Simulation summary

formula	space group	system	theory	cell volume per atom [Å³ per atom]
rhombohedral ordered MgSn0.5Ge0.5O3	R3	-	GGA-PBE	10.9
tetragonal ordered Sn0.25Ge0.75	P-4m2	(100) in-plane biaxial strain of +2%	PET-OMAD-S (machine-learned potential)	26.3
trigonal NbWSSe3	P3m1	(0001) in-plane biaxial strain of +0.5%	GFN1-xTB (tight binding)	18.0
hexagonal LaAgZn	P-6m2	+2% [11-20] uniaxial strain	GGA-PBE	24.0
CsCl-type LiAu	Pm-3m	+1% biaxial strain in the (111) plane	GGA-PBEsol	14.5
hexagonal ordered W0.25Mo0.75Se2	P-6m2	-	PET-MAD-S 1.6+D3(BJ) (machine-learned potential)	20.8
trigonal Ga2InNSb2	P3m1	-	PET-OMat-S (machine-learned potential)	25.5
triclinic ordered Sn0.75Ge0.75Si1.5N4	P1	(010) in-plane biaxial strain of -2.25%	PET-OMat-S+D3(BJ) (machine-learned potential)	12.0
cubic ZnTaO3	Pm-3m	-	vdW-DF	12.9
tetragonal Co2HfSi2	I4/mmm	-	LDA	12.7
MgZnO2	P4/mmm	-3% biaxial strain in the (001) plane	vdW-DF-cx	9.4
tetragonal CoPt2Ni3Si6	P4mm	(001) in-plane biaxial strain of -0.5%	GGA-PBEsol	12.3
monoclinic ordered Ta0.25Nb0.75Se2	P2/m	-0.75% [100] uniaxial strain	GGA-PBEsol	21.1
monoclinic HfSSe	Pm	(001) in-plane biaxial strain of -1%	MACE-MPA-0+D3(BJ) (machine-learned potential)	22.3
rhombohedral PbSiC2	R3m	(0001) in-plane biaxial strain of -3%	GGA-PBE	13.7
La2BiNiO6	P4/mmm	-	MACE-MPA-0 (machine-learned potential)	14.6